At the BEEF-vdW level, orthorhombic MoIrCo₂ in Ama2 (remark: doubtful) shows a volume of 12.9 Å³ per atom.